{"formula": "the gas-phase dissociation CuCl(OH) → CuCl + OH", "xc": "CCSD(T)//ωB97X-D3(BJ)", "remark": "not checked against measurements", "BDE at 0 K [eV]": 2.48}
{"formula": "bare W(110)", "case": "HfCl4 adsorbed on a full inhibitor layer of acetic acid (bound by AcOH → C2H3O2* + ½ H2; 7.4 per nm²), less one molecule per cell,, 1.48 nm² cell, gas at 10 Pa", "xc": "transition-state theory on rev-vdW-DF2//r²SCAN+rVV10", "remark": "not checked against measurements; a better pose may have been missed; with estimated vibrations", "base-10 logarithm of the equilibrium fractional coverage of the intact adsorbate at 250 °C, without reactions": -10.3}
{"formula": "the reaction MoH2(Cp)* → MoH(Cp)* + H* on Si-terminated Mo3Si(110)", "xc": "RPBE//rev-vdW-DF2", "remark": "this method puts whole depositions too far uphill", "surface reaction energy ΔE, each adsorbate in its own cell [eV]": -0.04}
{"formula": "tetragonal (P42/nmc) ZrO2 with Mn on 3.12% of the cation sites and compensating vacancies on 1.56% of the O sites", "case": "stress-free, one quasi-random Zr31MnO63 cell", "xc": "r²SCAN+rVV10", "remark": "not checked against measurements", "ε∞ (mean)": 5.09}